DFT results

compound, symmetry, system, method, result
Al4TeSe2S, -, "sheet, +1.5% biaxial strain in its plane", GGA-PBE, calculated smallest direct gap 1.728 eV
orthorhombic Nb3MoRu4, Pmmm, at 5 gigapascals, LAK, "near-Fermi-level density of states (DOS, window half-width ≈ 0.2 eV) 1.014 states/eV per atom"